DFT results

SrThN2 in P63/mmc; r2SCAN with spin–orbit coupling; valence-band spin splitting Δ_v: 0.00 meV; VB spin-splitting coefficient α: 0.00 eV Å; SOC-induced conduction-band spin splitting: 0.00 meV; spin-splitting parameter α of the conduction band: 0.00 eV Å
C13H9Fe2NO6S in No. 2; r2SCAN with spin–orbit coupling; valence-band spin splitting Δ_v: 0.00 meV; VB spin-splitting coefficient α: 0.00 eV Å; SOC-induced conduction-band spin splitting: 0.00 meV; spin-splitting parameter α of the conduction band: 0.00 eV Å
C19H13BrO3S in No. 2; r2SCAN with spin–orbit coupling; valence-band spin splitting Δ_v: 0.00 meV; VB spin-splitting coefficient α: 0.00 eV Å; SOC-induced conduction-band spin splitting: 0.00 meV; spin-splitting parameter α of the conduction band: 0.00 eV Å
NaCuZrTe3 in No. 62; r2SCAN with spin–orbit coupling; valence-band spin splitting Δ_v: 0.00 meV; VB spin-splitting coefficient α: 0.00 eV Å; SOC-induced conduction-band spin splitting: 0.00 meV; spin-splitting parameter α of the conduction band: 0.00 eV Å
Cs2LaBiS4 in No. 10; r2SCAN with spin–orbit coupling; valence-band spin splitting Δ_v: 0.00 meV; VB spin-splitting coefficient α: 0.00 eV Å; SOC-induced conduction-band spin splitting: 0.00 meV; spin-splitting parameter α of the conduction band: 0.00 eV Å
C5H2Br2S3 in No. 14; r2SCAN with spin–orbit coupling; valence-band spin splitting Δ_v: 0.00 meV; VB spin-splitting coefficient α: 0.00 eV Å; SOC-induced conduction-band spin splitting: 0.00 meV; spin-splitting parameter α of the conduction band: 0.00 eV Å
Ca3Ga2Ge3O12 in Ia-3d; r2SCAN with spin–orbit coupling; valence-band spin splitting Δ_v: 0.00 meV; VB spin-splitting coefficient α: 0.00 eV Å; SOC-induced conduction-band spin splitting: 0.00 meV; spin-splitting parameter α of the conduction band: 0.00 eV Å
Cs2CdPdCl6 in No. 139; r2SCAN with spin–orbit coupling; valence-band spin splitting Δ_v: 0.00 meV; VB spin-splitting coefficient α: 0.00 eV Å; SOC-induced conduction-band spin splitting: 0.00 meV; spin-splitting parameter α of the conduction band: 0.00 eV Å
K4Ti2(O2)2F8·H2O in C2/c; r2SCAN with spin–orbit coupling; valence-band spin splitting Δ_v: 0.00 meV; VB spin-splitting coefficient α: 0.00 eV Å; SOC-induced conduction-band spin splitting: 0.00 meV; spin-splitting parameter α of the conduction band: 0.00 eV Å
Sr5Ca3Te8 in R-3m; r2SCAN with spin–orbit coupling; valence-band spin splitting Δ_v: 0.00 meV; VB spin-splitting coefficient α: 0.00 eV Å; SOC-induced conduction-band spin splitting: 0.00 meV; spin-splitting parameter α of the conduction band: 0.00 eV Å
indium(I) tetrafluoroborate in No. 62; r2SCAN with spin–orbit coupling; valence-band spin splitting Δ_v: 0.00 meV; VB spin-splitting coefficient α: 0.00 eV Å; SOC-induced conduction-band spin splitting: 0.00 meV; spin-splitting parameter α of the conduction band: 0.00 eV Å
Li6Ir2O7 in P-1; r2SCAN with spin–orbit coupling; valence-band spin splitting Δ_v: 0.00 meV; VB spin-splitting coefficient α: 0.00 eV Å; SOC-induced conduction-band spin splitting: 0.00 meV; spin-splitting parameter α of the conduction band: 0.00 eV Å
alpha-palladium chloride; r2SCAN with spin–orbit coupling; valence-band spin splitting Δ_v: 0.00 meV; VB spin-splitting coefficient α: 0.00 eV Å; SOC-induced conduction-band spin splitting: 0.00 meV; spin-splitting parameter α of the conduction band: 0.00 eV Å
ZnBeI4 in No. 23; r2SCAN with spin–orbit coupling; valence-band spin splitting Δ_v: 0.00 meV; VB spin-splitting coefficient α: 0.07 eV Å; SOC-induced conduction-band spin splitting: 0.00 meV
C7H8N4 in No. 18; r2SCAN with spin–orbit coupling; valence-band spin splitting Δ_v: 0.00 meV; SOC-induced conduction-band spin splitting: 0.00 meV
BaLaAgSe3 in No. 62; r2SCAN with spin–orbit coupling; valence-band spin splitting Δ_v: 0.00 meV; VB spin-splitting coefficient α: 0.00 eV Å; SOC-induced conduction-band spin splitting: 0.00 meV; spin-splitting parameter α of the conduction band: 0.00 eV Å
NaLa2SbO6 in No. 148; r2SCAN with spin–orbit coupling; valence-band spin splitting Δ_v: 0.00 meV; VB spin-splitting coefficient α: 0.00 eV Å; SOC-induced conduction-band spin splitting: 0.00 meV; spin-splitting parameter α of the conduction band: 0.00 eV Å
Sr3CaHf4O12 in No. 6; r2SCAN with spin–orbit coupling; valence-band spin splitting Δ_v: 0.00 meV; VB spin-splitting coefficient α: 0.11 eV Å; Δ_SO (conduction band): 0.25 eV; SOC-induced conduction-band spin splitting: 0.00 meV; spin-splitting parameter α of the conduction band: 0.07 eV Å
GaS2 in P-1; r2SCAN with spin–orbit coupling; valence-band spin splitting Δ_v: 0.00 meV; VB spin-splitting coefficient α: 0.00 eV Å; SOC-induced conduction-band spin splitting: 0.00 meV; spin-splitting parameter α of the conduction band: 0.00 eV Å
Tl2InPaF8 in No. 119; r2SCAN with spin–orbit coupling; valence-band spin splitting Δ_v: 4 meV; SOC-induced conduction-band spin splitting: 0.00 meV
C4H6CdN8S2 in No. 14; r2SCAN with spin–orbit coupling; valence-band spin splitting Δ_v: 0.00 meV; VB spin-splitting coefficient α: 0.00 eV Å; SOC-induced conduction-band spin splitting: 0.00 meV; spin-splitting parameter α of the conduction band: 0.00 eV Å
CaAl2P2 in No. 194; r2SCAN with spin–orbit coupling; valence-band spin splitting Δ_v: 0.00 meV; VB spin-splitting coefficient α: 0.00 eV Å; SOC-induced conduction-band spin splitting: 0.00 meV; spin-splitting parameter α of the conduction band: 0.00 eV Å
Na2PbBr4 in Cmmm; r2SCAN with spin–orbit coupling; valence-band spin splitting Δ_v: 0.00 meV; VB spin-splitting coefficient α: 0.00 eV Å; SOC-induced conduction-band spin splitting: 0.00 meV; spin-splitting parameter α of the conduction band: 0.00 eV Å
Cd3(BO3)(PO4) in No. 33; r2SCAN with spin–orbit coupling; valence-band spin splitting Δ_v: 4 meV; SOC-induced conduction-band spin splitting: 0.00 meV
RbNaYCl5 in No. 15; r2SCAN with spin–orbit coupling; valence-band spin splitting Δ_v: 0.00 meV; VB spin-splitting coefficient α: 0.00 eV Å; SOC-induced conduction-band spin splitting: 0.00 meV; spin-splitting parameter α of the conduction band: 0.00 eV Å
BaTaAsO6 in No. 149; r2SCAN with spin–orbit coupling; valence-band spin splitting Δ_v: 21 meV; VB spin-splitting coefficient α: 0.18 eV Å; SOC-induced conduction-band spin splitting: 0.00 meV; spin-splitting parameter α of the conduction band: 0.06 eV Å
RbBe2AlF8 in No. 166; r2SCAN with spin–orbit coupling; valence-band spin splitting Δ_v: 0.00 meV; VB spin-splitting coefficient α: 0.00 eV Å; SOC-induced conduction-band spin splitting: 0.00 meV; spin-splitting parameter α of the conduction band: 0.00 eV Å
C13H8BrNO3S in No. 2; r2SCAN with spin–orbit coupling; valence-band spin splitting Δ_v: 0.00 meV; VB spin-splitting coefficient α: 0.00 eV Å; SOC-induced conduction-band spin splitting: 0.00 meV; spin-splitting parameter α of the conduction band: 0.00 eV Å
LuInBr6 in No. 5; r2SCAN with spin–orbit coupling; valence-band spin splitting Δ_v: 0.00 meV; VB spin-splitting coefficient α: 0.10 eV Å; SOC-induced conduction-band spin splitting: 0.00 meV; spin-splitting parameter α of the conduction band: 0.06 eV Å
C4H5ClN2O4 in P21/c; r2SCAN with spin–orbit coupling; valence-band spin splitting Δ_v: 0.00 meV; VB spin-splitting coefficient α: 0.00 eV Å; SOC-induced conduction-band spin splitting: 0.00 meV; spin-splitting parameter α of the conduction band: 0.00 eV Å
RbK3Cd2H8 in P-3m1; r2SCAN with spin–orbit coupling; valence-band spin splitting Δ_v: 0.00 meV; VB spin-splitting coefficient α: 0.00 eV Å; SOC-induced conduction-band spin splitting: 0.00 meV; spin-splitting parameter α of the conduction band: 0.00 eV Å
KGe3AsP2 in No. 26; r2SCAN with spin–orbit coupling; valence-band spin splitting Δ_v: 2 meV; SOC-induced conduction-band spin splitting: 0.00 meV